Calculated properties

When a film of YZn(100) on CdTe(110) is calculated with r²SCAN+rVV10 with HSE06 band edges (remark: this method failed a lab check: a barrier's change between two metals on one substrate), the Ec − EF at the interface is 0.19 eV and the EF − Ev at the interface is 1.10 eV.
We ran r²SCAN+rVV10 on the TmMg(111)/Ba₅Sb₄(201) interface and found that its minimum interfacial distance is 3.01 Å and its dipole-induced potential shift at the interface is 0.08 eV.
When Ag(001) in contact with β-silicon nitride-structured Si₃N₄(0001) is calculated with r²SCAN+rVV10 with HSE06 band edges, the Ec − EF at the interface is 3.84 eV.
We ran r²SCAN+rVV10 on the hexagonal Co(0001)/Ta₄AlC₃(0001) interface and found that its work of separation per unit area is 5.10 J/m2, its minimum interfacial distance is 2.51 Å and its ΔΦ (Co relative to Ta₄AlC₃) is 0.36 eV.
When Al₀.₃₇₅Ga₀.₆₂₅As₀.₈₇₅Sb₀.₁₂₅/GaAs₀.₈₁₂₅Sb₀.₁₈₇₅ on a (001) InP substrate is calculated with HSE06 + SOC, the Ec(GaAs₀.₈₁₂₅Sb₀.₁₈₇₅) - Ec(Al₀.₃₇₅Ga₀.₆₂₅As₀.₈₇₅Sb₀.₁₂₅) is -0.334 eV, the Ev(Al₀.₃₇₅Ga₀.₆₂₅As₀.₈₇₅Sb₀.₁₂₅) - Ev(GaAs₀.₈₁₂₅Sb₀.₁₈₇₅) is -0.199 eV, the calculated bandgap of Al₀.₃₇₅Ga₀.₆₂₅As₀.₈₇₅Sb₀.₁₂₅ is 1.123 eV and the calculated bandgap of GaAs₀.₈₁₂₅Sb₀.₁₈₇₅ is 0.590 eV.
When the ZrSiO₄(110)/Mo(110) interface is calculated with r²SCAN+rVV10 (remark: this method missed its lab check), the film electronic permittivity (out-of-plane) is 3.83.
When the ScAlN₂(010) [wurtzite (10-10)]/HfGeO₄(001) interface is calculated with r²SCAN+rVV10, the work of separation per unit area is 1.61 J/m2, the minimum interfacial distance is 1.93 Å and the dipole-induced potential shift at the interface is -1.36 eV.
When Ge/Si₀.₅₃₁₂₅Ge₀.₃₄₃₇₅Sn₀.₁₂₅ on a (110) Ge substrate is calculated with HSE06 + SOC, the Ec(Si₀.₅₃₁₂₅Ge₀.₃₄₃₇₅Sn₀.₁₂₅) - Ec(Ge) is -0.170 eV, the Ev(Ge) - Ev(Si₀.₅₃₁₂₅Ge₀.₃₄₃₇₅Sn₀.₁₂₅) is 0.240 eV, the calculated bandgap of Ge is 0.716 eV and the calculated bandgap of Si₀.₅₃₁₂₅Ge₀.₃₄₃₇₅Sn₀.₁₂₅ is 0.786 eV.